Ba2MnS3 in Cmcm by r2SCAN + spin-orbit coupling -> μ_orb of Mn (spins ∥ [140]) 0.007 μ_B, m_orb(Mn) for M ∥ c 0.005 μ_B
Sc2ZrFe9 in R-3m by r2SCAN + spin-orbit coupling -> m_orb(Zr) for M ∥ c -0.024 μ_B, orbital moment per Zr atom (M ∥ a) -0.020 μ_B
Ag3CrF6 in R-3c by r2SCAN + spin-orbit coupling -> m_orb(Cr) for M ∥ c -0.026 μ_B, orbital moment per Cr atom (M ∥ a) -0.026 μ_B
MoPd6Al in P4/mmm by r2SCAN + spin-orbit coupling -> m_orb(Mo) for M ∥ c -0.014 μ_B, orbital moment per Mo atom (M ∥ a) -0.025 μ_B
Zr2FeNi3 in R-3m by r2SCAN + spin-orbit coupling -> m_orb(Zr) for M ∥ c -0.017 μ_B, m_orb(Fe) for M ∥ c 0.057 μ_B, m_orb(Ni) for M ∥ c 0.024 μ_B, orbital moment per Zr atom (M ∥ a) -0.014 μ_B, orbital moment per Fe atom (M ∥ a) 0.056 μ_B, orbital moment per Ni atom (M ∥ a) 0.025 μ_B
NaLiFe2P2 in P4mm by r2SCAN + spin-orbit coupling -> m_orb(Fe) for M ∥ c 0.045 μ_B, μ_orb of Fe (spins ∥ [1 −1 0]) 0.047 μ_B
ScFe2BC in Cmcm by r2SCAN + spin-orbit coupling -> B orbital moment for magnetization along the b axis -0.004 μ_B, orbital moment per Fe atom (M ∥ a) 0.026 μ_B, orbital moment per B atom (M ∥ a) -0.001 μ_B
TaMnRh2 in I4/mmm by r2SCAN + spin-orbit coupling -> m_orb(Mn) for M ∥ c 0.004 μ_B, orbital moment per Mn atom (M ∥ a) 0.008 μ_B
CrSBr in Pmmn by r2SCAN + spin-orbit coupling -> Cr orbital moment for magnetization along the b axis -0.002 μ_B
SrZrNi10 in Pmmm by r2SCAN + spin-orbit coupling -> m_orb(Zr) for M ∥ c -0.007 μ_B
La2CrAl3 in P63/mmc by r2SCAN + spin-orbit coupling -> m_orb(La) for M ∥ c -0.009 μ_B
SrFePdAl5 in Imm2 by r2SCAN + spin-orbit coupling -> m_orb(Fe) for M ∥ c 0.066 μ_B, orbital moment per Fe atom (M ∥ a) 0.066 μ_B
MgMnPt2 in P4/mmm by r2SCAN + spin-orbit coupling -> m_orb(Mn) for M ∥ c 0.034 μ_B, orbital moment per Mn atom (M ∥ a) 0.025 μ_B
TlSnVBr6 in P312 by r2SCAN + spin-orbit coupling -> m_orb(Br) for M ∥ c 0.007 μ_B, μ_orb of Br (spins ∥ [1 −1 0]) 0.006 μ_B
GaCrRuO6 in P42nm by r2SCAN + spin-orbit coupling -> m_orb(Ru) for M ∥ c -0.004 μ_B, orbital moment per Cr atom (M ∥ a) -0.026 μ_B, orbital moment per Ru atom (M ∥ a) -0.013 μ_B
Mn2CoPd in P4/mmm by r2SCAN + spin-orbit coupling -> m_orb(Mn) for M ∥ c 0.012 μ_B, m_orb(Pd) for M ∥ c 0.022 μ_B, orbital moment per Mn atom (M ∥ a) 0.010 μ_B, orbital moment per Co atom (M ∥ a) 0.045 μ_B, orbital moment per Pd atom (M ∥ a) 0.028 μ_B
Ti2MnCoIr2Ga2 in P-4m2 by r2SCAN + spin-orbit coupling -> m_orb(Ti) for M ∥ c -0.010 μ_B, m_orb(Mn) for M ∥ c 0.044 μ_B, m_orb(Co) for M ∥ c 0.032 μ_B, orbital moment per Ti atom (M ∥ a) -0.016 μ_B, orbital moment per Mn atom (M ∥ a) 0.035 μ_B, orbital moment per Co atom (M ∥ a) 0.035 μ_B
Ba4MnP4 in P42/nmc by r2SCAN + spin-orbit coupling -> m_orb(Mn) for M ∥ c -0.005 μ_B, m_orb(P) for M ∥ c -0.002 μ_B, orbital moment per Mn atom (M ∥ a) -0.007 μ_B, orbital moment per P atom (M ∥ a) -0.003 μ_B
LaCo2Al in R-3m by r2SCAN + spin-orbit coupling -> m_orb(Al) for M ∥ c -0.003 μ_B, orbital moment per Al atom (M ∥ a) 0.002 μ_B
CuMnSeS in R3m by r2SCAN + spin-orbit coupling -> μ_orb of Cu (spins ∥ [423]) 0.007 μ_B, μ_orb of Mn (spins ∥ [423]) 0.004 μ_B, μ_orb of Se (spins ∥ [423]) 0.007 μ_B, Mn orbital moment for magnetization along the b axis 0.010 μ_B, Se orbital moment for magnetization along the b axis 0.010 μ_B
Hf4VZn3 in P4/mmm by r2SCAN + spin-orbit coupling -> orbital moment per V atom (M ∥ a) -0.107 μ_B
Zr2CoRu in P4/mmm by r2SCAN + spin-orbit coupling -> m_orb(Zr) for M ∥ c -0.005 μ_B, orbital moment per Zr atom (M ∥ a) -0.006 μ_B
FeCu4Zn5 in P4/mmm by r2SCAN + spin-orbit coupling -> m_orb(Fe) for M ∥ c 0.056 μ_B, orbital moment per Fe atom (M ∥ a) 0.061 μ_B
Hf2Zr3Fe2 in C2/m by r2SCAN + spin-orbit coupling -> Hf orbital moment for magnetization along [1 0 0.12] -0.013 μ_B, Fe orbital moment for magnetization along [1 0 0.12] 0.024 μ_B, Fe orbital moment for magnetization along the b axis 0.024 μ_B